Within DD-PBE0 on HSE06 geometries, a vacancy on the B sublattice (V_B) in h-BN [P63/mmc, hexagonal] (at the measured lattice, charge -2, spin 1/2, about Cs symmetry, nucleus: N with 2 B at 1.39 to 1.40 Å, with the most spin, mean of 2 alike) (remark: the sign means little, as η is near 1) is found to have a ¹⁴N nuclear quadrupole coupling constant of -0.79 MHz. Within DD-PBE0 on HSE06 geometries, N on O's site next to N on O's site in α-Al2O3 [R-3c] (charge +1, spin 1/2, about C1 symmetry, nucleus: N with 1 N at 1.42 Å and 3 Al at 1.86 to 2.01 Å, part of the defect, 1.42 Å from the atom with the most spin) (remark: the sign means little, as η is near 1) is found to have a ¹⁴N nuclear quadrupole coupling constant of -5.12 MHz. Within r2SCAN on HSE06 geometries, the H-Al pair (H_i–Al_Si) in beta-Si3N4 [P63/m, hexagonal] (charge -1, spin 1/2, about Cs symmetry, nucleus: N with 3 Si at 1.73 to 1.75 Å, 2.46 Å from the atom with the most spin) (remark: this charge is never the stable one) is found to have a ¹⁴N nuclear quadrupole coupling constant of -2.27 MHz and a local spin population from Voronoi analysis of 0.044 electrons. Within r2SCAN on HSE06 geometries, an O interstitial defect (O_i) in AlN (charge -1, spin 1/2, about Cs symmetry, nucleus: N with 4 Al at 1.84 to 1.96 Å, 2.41 Å from the atom with the most spin) (remark: this charge is never the stable one) is found to have a ¹⁴N nuclear quadrupole coupling constant of 0.46 MHz and a local spin population from Voronoi analysis of 0.115 electrons. O on N's site next to a vacancy of N in Si2N2O [Cmc21] (charge -1, spin 1/2, about C1 symmetry, nucleus: N with 3 Si at 1.71 to 1.80 Å, 3.77 Å from the atom with the most spin) was studied in r2SCAN on HSE06 geometries, where its ¹⁴N nuclear quadrupole coupling constant equals -2.22 MHz and its local spin population from Voronoi analysis equals 0.054 electrons. The N-C pair (N_i–C_Si) in Si (charge 0, spin 1/2, about C1 symmetry, nucleus: N with 3 Si at 1.73 to 1.79 Å, part of the defect, 1.73 Å from the atom with the most spin) was studied in r2SCAN on HSE06 geometries, where its ¹⁴N nuclear quadrupole coupling constant equals -2.42 MHz and its local spin population from Voronoi analysis equals 0.022 electrons. Within r2SCAN on HSE06 geometries, N on O's site next to interstitial H in α-quartz SiO2 [P3221] (charge -1, spin 1/2, about C1 symmetry, nucleus: N with 1 H at 1.08 Å and 2 Si at 1.67 Å, part of the defect, 1.08 Å from the atom with the most spin) (remark: this charge is never the stable one) is found to have a ¹⁴N nuclear quadrupole coupling constant of -2.75 MHz and a local spin population from Voronoi analysis of 0.084 electrons. Within r2SCAN on HSE06 geometries, a vacancy of Ga in wurtzite GaN [P63mc] (charge 0, spin 3/2, about C3v symmetry, nucleus: N with 4 Ga at 1.94 to 1.96 Å, 3.03 Å from the atom with the most spin, mean of 9 alike) is found to have a ¹⁴N nuclear quadrupole coupling constant of 0.10 MHz and a local spin population from Voronoi analysis of 0.036 electrons.